Calculated properties

1. SiTe (C2): r2SCAN+rVV10 average volume of silicon atoms by Bader partitioning 17.8 Å³, average volume of tellurium atoms by Bader partitioning 43.9 Å³